Simulation summary

Task: estimate the DFT-PBEsol result for cubic BP.
Answer: a 4.521 Å, density 3.003 g/cm³, mean nearest-neighbor separation 1.958 Å, shortest bond length from P to its first coordination sphere 1.958 Å and maximum first-shell bond length around phosphorus 1.958 Å
As measured, BP (F-43m) has a = 4.54 Å (zincblende, 298 K) and a density of 2.9 g/cm³ (sphalerite, low-temperature form).

Task: estimate the PBE+D3(BJ) result for BiAsSe2 (P3m1).
Answer: a 4.000 Å, unit-cell edge length c 22.06 Å, density 7.200 g/cm³ and mean nearest-neighbor separation 2.779 Å

Task: estimate the DFT-r2SCAN result for Ta5Pt3Si8 (Pm).
Answer: a 6.599 Å, unit-cell parameter b 3.534 Å, unit-cell edge length c 10.37 Å, density 11.80 g/cm³, mean nearest-neighbor separation 2.479 Å and conventional unit cell angle β 94.38 degrees

Task: estimate the DFT-PBEsol result for CdHg2Te3 (Imm2).
Answer: a 4.611 Å, unit-cell parameter b 13.81 Å, unit-cell edge length c 6.498 Å, density 7.195 g/cm³, mean nearest-neighbor separation 2.816 Å and shortest bond length from Cd to its first coordination sphere 2.813 Å

Q: What does DFT-r2SCAN give for orthorhombic Ta₂WMoP₄ (No. 25) (under uniaxial strain of +1% in the [100] direction)?
A: The a is 3.306 Å, the unit-cell parameter b is 6.485 Å, the unit-cell edge length c is 5.659 Å, the density is 10.48 g/cm³, the mean nearest-neighbor separation is 2.478 Å and the shortest bond length from Mo to its first coordination sphere is 2.463 Å.

Task: estimate the r²SCAN+D3(BJ) result for Ga4Se3S (P3m1) (-4.5% biaxial strain in the (0001) plane).
Answer: a 3.543 Å, unit-cell edge length c 32.59 Å, density 5.135 g/cm³, mean nearest-neighbor separation 2.379 Å, shortest bond length from Se to its first coordination sphere 2.399 Å and maximum first-shell bond length around selenium 2.400 Å

Q: What does DFT-PBE give for Ba2PbSnO6 (P4/mmm) (+3% biaxial strain in the (001) plane)?
A: The a is 4.402 Å, the unit-cell edge length c is 8.440 Å, the density is 7.072 g/cm³, the mean nearest-neighbor separation is 2.312 Å, the shortest bond length from Sn to its first coordination sphere is 2.032 Å and the maximum first-shell bond length around tin is 2.201 Å.

Q: What does DFT-PBE give for tetragonal RuNiAl₂ (No. 99) (under uniaxial strain of +1% in the [001] direction)?
A: The a is 2.991 Å, the unit-cell edge length c is 17.38 Å, the density is 6.851 g/cm³, the mean nearest-neighbor separation is 2.546 Å, the shortest bond length from Ru to its first coordination sphere is 2.542 Å and the maximum first-shell bond length around ruthenium is 3.080 Å.